Computed values

According to r2SCAN on r2SCAN+rVV10 geometries, a surface Hf atom (bonded to 4 O, and to 2 O of the adsorbate; 0.8 Å below the adsorbate-free surface's top heavy atom) beside intact adsorbed Mo(CO)6 on bare monoclinic HfO2(001) (coverage 0.95 per nm²) (remark: the surface is metastable, as it has a lower form; a bond of the surface opens) has a Bader charge of Hf (ground state) of 2.61 e.